- Ba2Cu2Cd2S5 [C2/m], (100) surface, 6.6 Å film: DFT-PBEsol ionization potential (IP) 3.46 eV
- Fe6Co [I4/mmm, tetragonal]: PBEsol+DMFT largest local d moment surviving at long times in the paramagnet 2.174 μ_B, max. instantaneous d moment 2.546 μ_B
- Na3Pt10Si5 [R32, rhombohedral], Au_Pt (site 1 of 3), 1 out of 20: DFT-PBEsol substitution energy 0.29 eV
- ScPtGe [Pnma, orthorhombic]: DFT (LDA) density of states within about 0.4 eV of the Fermi energy 0.439 states/eV per atom